NaInGe (space group F-43m), neutral Ge vacancy, 24-atom cell, from the pure elements / GGA-PBEsol / formation energy E_f: 0.5 eV
Sn2Pb5Se7 (space group P-1, no. 2), Bi_Sn defect, 1 in 4 / SCAN+rVV10 (remark: doubtful: it includes the strain energy of another functional's geometry) / energy of substitution: 0.7 eV
Cu2SrBaSi2 (space group P-3m1, no. 164) / LDA (remark: doubtful: it includes the strain energy of another functional's geometry) / formation energy: -0.3 eV atom⁻¹
In3Bi3Se7S (space group R3m) / PET-OMAD-S (machine-learned potential) / isotropic shear modulus μ (Hill approximation): 10.89 GPa / Hill Young's modulus E_H: 30.40 GPa / ω_max(Γ) of the simulation cell: 248.0 cm⁻¹ / E_mix (ref. In3Bi3Se8 and In3Bi3S8, both R-3m): 1.865 meV/atom / Poisson's ratio from the Hill-averaged bulk and shear moduli: 0.396 / isotropic aggregate V_P: 3.178 km s⁻¹
Ce2TeSeCl2 (space group P4mm, no. 99) / GGA-PBEsol / magnetization M: 0.3 μB per atom
Ba2Sn2Sb3 (space group P-1), neutral Sb vacancy (site 2 of 3), 28-atom cell / GGA-PBEsol / mean outward relaxation of the nearest neighbours around the defect: -0.433 Å / largest displacement of a host atom: 1.061 Å
Zn3HgS4 (space group R3m, no. 160), neutral Vac_Zn defect (site 6 of 6), 48-atom cell / LDA / maximum spin magnetic moment on a single atom: 0.016 Bohr magnetons
NiMg2S2O2 (space group Cmmm, no. 65) / GGA-PBEsol / magnetization M: 0.0 μB per atom
Sn2PbS3(11-20) surface (space group P-3m1, no. 164), 6.1 Å film / sX-LDA / calculated band gap: 0.0 eV
Mg8TaNb3O18 (space group P3) / HSE / calculated band gap: 5.4 eV
Sc4NS (space group C2/m, no. 12), C_S defect, 1 in 6 / r²SCAN / unit-cell edge length a: 10.98 Å / b: 3.368 Å / length of lattice vector c: 5.966 Å / mean dopant-site bond length (CN = 6): 2.295 Å / relative change in mean atomic volume: -1.559 %
WSe2, freestanding sheet / HSE / ionization potential: 5.6 eV
scheelite VScO4, Nb_Sc defect, 1 in 8 / r2SCAN+D3(BJ)-ATM / energy of substitution: 2.7 eV
Sn2La5O12 (space group C2/m, no. 12), Tl_Sn defect, 1 in 4 / HSE12s / electronic DOS in a window of about ±0.4 eV centered on the Fermi energy: 0.717 states/eV per atom
Na3SbCo2O6 (space group C2/m), (010) surface, 4.5 Å film / HSE (remark: doubtful: it includes the strain energy of another functional's geometry) / specific surface energy: 0.9 J m-2
NaRb2AsF6 (space group Fm-3m, no. 225), Mg_Na defect, 1 in 4 / r2SCAN+rVV10 / total spin moment m_s of the cell: 1 Bohr magnetons / maximum spin magnetic moment on a single atom: 0.123 Bohr magnetons
Zn3Mo (space group Pm-3m, no. 221), neutral Mo_Zn defect, 32-atom cell / r2SCAN+SOC / electronic DOS in a window of about ±0.4 eV centered on the Fermi energy: 0.279 states/eV per atom
Ge5Si (space group P21) / GGA-PBEsol (remark: without LO-TO splitting) / top zone-centre optical mode: 387 cm⁻¹
Fe2YGeP (space group I4mm, no. 107), neutral Fe_P defect, 25-atom cell, from the pure elements / LAK (remark: doubtful: it includes the strain energy of another functional's geometry) / formation energy E_f: 0.8 eV
GaMn2W(110) surface (space group P4/mmm, no. 123), 4.2 Å film / PBEsol+DMFT / maximum PM-phase persistent d-shell moment: 1.573 Bohr magnetons / largest instantaneous d-shell magnetic moment: 2.498 Bohr magnetons / quasiparticle mass renormalization: 2.864
BaRhAg2In4 (space group R-3m) / HSE / calculated band gap: 0.0 eV
VK2Br6, thin (111)-oriented layer, about 12 Å thick (on the ordered crystal's own axes) / r²SCAN / magnetization M: 0.1 μB per atom
InPt2Ba (space group P6_3/mmc, no. 194) / GGA-PBEsol (remark: doubtful) / electronic DOS in a window of about ±0.2 eV centered on the Fermi energy: 0.406 states/eV per atom
ScSbO4 (space group I4_1md, no. 109) / HSE / calculated widest gap in the density of states around E_F: 2.926 eV / calculated HOMO-LUMO gap: 2.926 eV
WTiSi4 (space group C2/m, no. 12) / GGA-PBEsol / formation energy: -0.3 eV atom⁻¹
H2NiC2N4 (space group Pnnm, no. 58), Sb_Ni defect, 1 in 4 / optB88-vdW / total spin moment m_s of the cell: 4.999 Bohr magnetons / maximum spin magnetic moment on a single atom: 1.376 Bohr magnetons
AlSCl (space group P3m1) / rev-vdW-DF2 / calculated band gap: 3.7 eV
TiZrSe4 (space group P2/m, no. 10), Na_Ti defect, 12.5% Na / rev-vdW-DF2 / electronic DOS in a window of about ±0.4 eV centered on the Fermi energy: 0.280 states/eV per atom
Ba2Zn (space group I4/mcm), (101) surface, 11.0 Å film / optPBE-vdW / WF: 2.6 eV
GaMg (space group P-6m2, no. 187) / r²SCAN / electronic DOS in a window of about ±0.2 eV centered on the Fermi energy: 0.343 states/eV per atom / average electron speed at the Fermi level: 12.75 10⁵ m/s
Ba2Sr3Ca4 (space group C2/m), (100) surface, 8.3 Å film / r²SCAN / WF: 2.6 eV
MgRuIrSn (space group F-43m) / r²SCAN / unit-cell edge length a: 6.292 Å